Computed values

At the TPSS level, C2 Si1 W1 in #156 (P3m1 ordered phase, 38% dissimilar pairs) (remark: doubtful: it includes the strain energy of another functional's geometry) shows a ΔE_f of 0.22 eV/atom.

According to DFT-PBE, B3 Ga1 P4 in #215 has a ΔE_f of -0.20 eV/atom.